Simulation summary

According to DFT (r2SCAN), PbZn2(BO3)2 (space group Pccn, #56) has an electron effective mass along the a axis of 0.64 m_e, a c-axis electron effective mass of 0.65 m_e and a me*[010] of 1.1 m_e.